We ran r²SCAN on Ag<sub>5</sub>ZnAl<sub>6</sub> (space group Cmmm, no. 65) and found that its CIE L* is 91, its CIELAB red-green coordinate a* is 2, its CIELAB b* (+ yellow, − blue) is 8 and its chroma (C*<sub>ab</sub>) is 8.